Simulation summary

Task: estimate the rVV10 result for a Ti_Ga center in Heusler GaMnCo2 (1 out of 8).
Answer: substitution energy E_sub -0.43 eV

Task: estimate the HSE06 result for vanadium incorporated on the tantalum sublattice in AlB2-type tantalum diboride (space group No. 191) (1 out of 8) (remark: doubtful: it includes the strain energy of another functional's geometry).
Answer: substitution energy E_sub -0.11 eV

Task: estimate the rVV10 result for a Hf_Zr center (12-fold site) in orthorhombic Ni4Zr3Si4 (space group No. 71) (1 out of 9) (remark: doubtful: it includes the strain energy of another functional's geometry).
Answer: substitution energy E_sub 0.09 eV

Q: What does PET-OMat-S (machine-learned potential) give for a Te_S center (site 2 of 3) in a sheet of Pt2HfS3Se3 (1 out of 9)?
A: The substitution energy E_sub is -0.09 eV.

Q: What does HSE06 give for Pb substituting for Tl (6-fold site) in Nb2Tl5S4Cl9 (space group Immm) (1 in 10)?
A: The substitution energy E_sub is 1.53 eV.

Q: What does PET-OMat-S (machine-learned potential) give for Al substituting for Hg (site 2 of 2) in CdHg4Te5 (space group Cm) (1 in 12)?
A: The substitution energy E_sub is -0.56 eV.

Q: What does optB88-vdW give for Ag substituting for Pd in CaPd4Ge2 (space group P42/mnm) (1 in 16) (remark: doubtful: it includes the strain energy of another functional's geometry)?
A: The substitution energy E_sub is 0.88 eV.

Q: What does r2SCAN give for Ga substituting for Au in Sr3Au2 (space group R-3) (1 in 12)?
A: The substitution energy E_sub is 1.06 eV.

Task: estimate the r2SCAN result for an As_Sn center in rhombohedral SnGaRu2Sc4 (space group No. 166) (1 out of 4).
Answer: substitution energy E_sub -0.77 eV

Q: What does r2SCAN+D3(BJ) give for a Sn_P center (next to 2 Nb and 4 Ta) in triclinic NbTaAsP (space group No. 1) (1 out of 12) (remark: doubtful: it includes the strain energy of another functional's geometry)?
A: The substitution energy E_sub is 3.46 eV.

Task: estimate the LDA result for an In_Mg center (13-fold site) in monoclinic AgRhMg6 (space group No. 12) (1 out of 24) (remark: doubtful: it includes the strain energy of another functional's geometry).
Answer: substitution energy E_sub -0.13 eV

Task: estimate the PBEsol result for an In_Tl center in monoclinic Hg3Tl2Se4 (space group No. 15) (1 out of 8).
Answer: substitution energy E_sub 0.18 eV